Q: What does PET-OMAD-S (machine-learned potential) give for HfGeSi₂O₈ in Pm (-1.5% biaxial strain in the (010) plane)?
A: The energy relative to the unstrained structure is 6.285 meV/atom and the average in-plane stress (tensile positive) is -7.391 GPa.

Q: What does RPBE give for ordered Hf₀.₂₅Zr₀.₇₅ in P6̄m2?
A: The mean density of states in a window of roughly ±0.2 eV centred on EF is 0.975 states/eV per atom and the mean Fermi velocity ⟨vF⟩ is 3.045 10⁵ m/s.

Q: What does SevenNet-0 (machine-learned potential) give for a 2D form of WSSe (-2% biaxial strain in its plane)?
A: The lowest ω_opt(Γ) (< 0 if imaginary) is 131.0 cm^-1.

Task: estimate the DFT-LDA result for ordered ScGa₀.₅Al₀.₅S₃ in Cm.
Answer: atomic volume 19 A^3/atom

Task: estimate the AM05 result for orthorhombic perovskite KNbO₃ (started as Pm) (remark: doubtful: it includes the strain energy of another functional's geometry).
Answer: E − E(R3m) 0.26 meV/atom

Task: estimate the DFT-LDA result for ordered ReSe₀.₇₅Te₁.₂₅ in P3m1.
Answer: mean density of states in a window of roughly ±0.4 eV centred on EF 0.876 states/eV per atom and largest on-site spin moment 0.004 Bohr magnetons

Task: estimate the PBE+U result for the copper cobalt molybdenum oxide Cu₂Co₃MoO₈ in R3̄m.
Answer: largest on-site spin moment 2.560 Bohr magnetons

Q: What does GGA-PBEsol give for ordered Ga₀.₅Al₀.₅N in P3m1 (P3m1 order with 25% unlike pairs)?
A: The atomic volume is 11 A^3/atom.